AlAs, Ge interstitial defect (Geᵢ), in the lowest form on its migration path by HSE (remark: not checked against measurements) => one third of the trace of the isotropic elastic dipole tensor, Tr(P)/3, in the +2 charge state with the Fermi energy at the valence-band edge (positive if the defect expands the lattice) 7.3 eV
MgO (space group Fm-3m), Ni on Mg's site, in its lowest form at each charge by DD-r²SCAN (remark: the supercell may bias an open shell's anisotropy; not checked against measurements) => principal value of the isotropic elastic dipole tensor, P, for q = 0 (positive = expansive) -0.4 eV
GaAs, Mo interstitial defect (Moᵢ), in its lowest form at each charge by DD-r²SCAN => principal value of the isotropic elastic dipole tensor, P, for q = 0 (positive = expansive) 3.5 eV
ZnSe, Ge at the Zn position (GeZn), in its lowest form at each charge by HSE (remark: not checked against measurements) => one third of the trace of the isotropic elastic dipole tensor, Tr(P)/3, in the +1 charge state with the Fermi energy at the valence-band edge (positive if the defect expands the lattice) 4.5 eV
zinc-blende ZnS (space group F-43m), interstitial Ru, in the lowest form on its migration path by HSE (remark: not checked against measurements) => principal value of the isotropic elastic dipole tensor, P, for q = 0 (positive = expansive) 5.6 eV
CdTe, Cu at the Cd position (CuCd), in its lowest form at each charge by HSE (remark: not checked against measurements) => one third of the trace of the isotropic elastic dipole tensor, Tr(P)/3, in the -1 charge state with the Fermi energy at the valence-band edge (positive if the defect expands the lattice) -5.6 eV
zinc-blende GaP (space group F-43m), Be on Ga's site, in its lowest form at each charge by DD-r²SCAN (remark: not checked against measurements) => one third of the trace of the isotropic elastic dipole tensor, Tr(P)/3, in the -1 charge state with the Fermi energy at the valence-band edge (positive if the defect expands the lattice) -6.2 eV
ZnTe, Sn at the Zn position (SnZn), in its lowest form at each charge by r²SCAN (remark: not checked against measurements) => one third of the trace of the isotropic elastic dipole tensor, Tr(P)/3, in the +2 charge state with the Fermi energy at the valence-band edge (positive if the defect expands the lattice) 8.2 eV
CaF2 (space group Fm-3m), Cd on Ca's site next to a vacancy of Ca, in the lowest form on its migration path by HSE (remark: a rival form or path lies close; not checked against measurements) => one third of the trace of the isotropic elastic dipole tensor, Tr(P)/3, in the -2 charge state with the Fermi energy at the valence-band edge (positive if the defect expands the lattice) 9.2 eV
W, pair made of a vacancy and a substitutional Mo atom (VW–MoW), in the lowest form on its migration path by GGA-PBEsol (remark: a rival form or path lies close; this method missed its lab check) => isotropic elastic dipole (positive for lattice expansion) -11.7 eV
β-SiC, Fe interstitial defect (Feᵢ), in the lowest form on its migration path by GGA-PBEsol (remark: not checked against measurements) => one third of the trace of the isotropic elastic dipole tensor, Tr(P)/3, in the +2 charge state with the Fermi energy at the valence-band edge (positive if the defect expands the lattice) 8.3 eV
InP, Pd at the In position (PdIn), in its lowest form at each charge by DD-r²SCAN (remark: the spin is unsure) => principal value of the isotropic elastic dipole tensor, P, for q = 0 (positive = expansive) -5.3 eV